GaN(10$\bar{1}$0) surface passivated with one fluorine atom on every top-layer gallium and one hydrogen atom on every top-layer nitrogen, etch step *GaF + *NH + HCl(g) → *GaF-Cl + *NH-H (HCl splitting its H-Cl bond over GaF and NH), 0.99 nm² cell by r2SCAN+rVV10 → Ga-Cl distance at the transition state (a bond that the reaction forms) 2.54 Å, N-H distance at the transition state (a bond that the reaction forms) 1.23 Å, chlorine–hydrogen separation in the transition state for the bond that breaks 1.59 angstrom, lower bound for the imaginary wavenumber at the transition state 502 cm^-1